Simulation summary

crystal  symmetry  case  functional  remark  isotropic part of the sodium-23 hyperfine tensor [MHz]  ²³Na axial hyperfine parameter b (with A∥ = a + 2b) [MHz]
wurtzite GaN  P63mc  Na on Ga's site, charge -1, spin 1/2, about Cs symmetry, nucleus: Na with 4 N at 2.19 to 2.26 Å, part of the defect, 2.26 Å from the atom with the most spin  r2SCAN on HSE06 geometries  the isotropic part lacks core polarization  -19.5  10.3
bixbyite indium oxide  Ia-3  Na on the In site (NaIn), charge -1, spin 1/2, on the In site with 6 O at a mean 2.18 Å, about C1 symmetry, nucleus: Na with 6 O at 2.29 to 2.48 Å, part of the defect, 2.48 Å from the atom with the most spin  r2SCAN on HSE06 geometries  this charge is never the stable one; the isotropic part lacks core polarization  -4.59  1.24